Simulation summary

Task: estimate the r2SCAN result for ordered Sn0.4Ge0.2Si0.4 in R-3m, rhombohedral.
Answer: density of states within about 0.2 eV of the Fermi level 0.090 states/eV per atom

Q: What does DD-r²SCANH give for Cd4HgS2Se3 in R3m, rhombohedral?
A: The computed band gap is 1.18 eV.

Q: What does r²SCANh give for Ag2ZnSiSe2S2 in C2, monoclinic?
A: The volume is 22.4 Å³ per atom.

Q: What does r2SCAN give for Ba2La2O2SeS2 in C2/m?
A: The formation energy is -2.82 eV per atom.

Task: estimate the r2SCAN result for YZr2Ni2 in I4/mmm, tetragonal.
Answer: formation energy -0.25 eV per atom

Task: estimate the EAM (force field) result for Ti2AuAgAl2 in P-6m2.
Answer: elastic constant C44 12.05 GPa, Poisson's ratio (Hill average) 0.384, longitudinal speed of sound in a polycrystal 4.254 km/s, transverse speed of sound in a polycrystal 1.846 km/s and elastic Debye temperature 237.1 K

Task: estimate the EV93 result for K2Mg3GeP4 in C222, orthorhombic.
Answer: mean electronic relative permittivity 5.856 and long-wavelength refractive index (mean over directions) 2.420

Q: What does PET-OMat-S (machine-learned potential) give for In2GaSb3 in I-4m2, tetragonal?
A: The volume is 34.3 Å³ per atom.